- hydroxylated (0001) slab of wurtzite ZnO (bridging OH: 5.6 nm⁻²), surface Zn atom (bonded to 4 O; 1.3 Å below the adsorbate-free surface's top heavy atom; one of 3 alike) beside reacted AlMe3 (split into C2H6Al (on O) and CH3 (on Zn)), at a coverage of 0.92/nm²: PBEsol ΔSCF on r2SCAN+rVV10 geometries (remark: its lab check passed, but had no case like this; the slab has an unscreened polarization field; the slab's own field lowers the top's lines by roughly 0.2 eV against the substrate's; other products may be lower) core-level Zn 2p3/2 binding-energy shift (relative to the substrate's own line) 0.28 eV
- bare zinc-blende ZnS(110), surface Zn atom (bonded to 3 S, and to O of the adsorbate; 0.3 Å below the adsorbate-free surface's top heavy atom; one of 2 alike) beside intact adsorbed MoO2Cl2, at a coverage of 0.82/nm²: r2SCAN ΔSCF on r2SCAN+rVV10 geometries (remark: its lab check passed, but had no case like this) core-level Zn 2p3/2 binding-energy shift (relative to the substrate's own line) -0.14 eV, initial-state part of the Zn 2p3/2 shift (relative to the substrate's own line) -0.40 eV, final-state (screening) part of the Zn 2p3/2 shift (relative to the substrate's own line) 0.26 eV
- hydroxylated m-ZrO2(-111) surface with terminal OH, bridging OH and H2O coverages of 2.3, 2.3 and 2.3 nm⁻², Zn atom (in C2H5Zn; bonded to C, and to 3 O of the surface) of the adsorbed product of the step O-H* + ZnEt2 → O-ZnEt* + C2H6, at a coverage of 0.75/nm²: r2SCAN ΔSCF on r2SCAN+rVV10 geometries (remark: not checked against measurements; the product may have lower forms) core-level Zn 2p3/2 binding-energy shift (relative to Zn bonded to 2 C in gaseous ZnEt2) -2.28 eV, initial-state part of the Zn 2p3/2 shift (relative to Zn bonded to 2 C in gaseous ZnEt2) -1.28 eV, final-state (screening) part of the Zn 2p3/2 shift (relative to Zn bonded to 2 C in gaseous ZnEt2) -1.00 eV
- bare AlN(10-10), Zn atom (in C2H5Zn; bonded to C, and to N of the surface) of the adsorbed product of the step ZnEt2 → ZnEt* + Et*, coverage 1.08 per nm²: HSE06 ΔSCF on r2SCAN+rVV10 geometries (remark: not checked against measurements; the product may have lower forms) core-level Zn 2p3/2 binding-energy shift (relative to Zn bonded to 2 C in gaseous ZnEt2) -0.88 eV
- clean TiN(100), Zn atom (bonded to 2 C, and to N of the surface) of intact adsorbed ZnMe2, at a coverage of 0.86/nm²: RPBE ΔSCF on r2SCAN+rVV10 geometries (remark: not checked against measurements) core-level Zn 2p3/2 binding-energy shift (relative to Zn bonded to 2 C in gaseous ZnMe2, after adding the adsorbate-free surface's work function) -3.92 eV